Task: estimate the PBEsol on r2SCAN+rVV10 geometries result for an unsupported 6-cation-layer HfO2 (-111) slab cleaved from the monoclinic P21/c phase (2×1 cell, bare, doped with 2 Al for Hf and 1 O vacancy per 87 Å² cell, dopants in the outermost cation layer) (remark: not checked against measurements).
Answer: Al solution energy referenced to α-Al2O3 and m-HfO2 0.657 eV per Al and change in vacuum-level offset upon doping (face nearer the dopants minus far face) -0.43 eV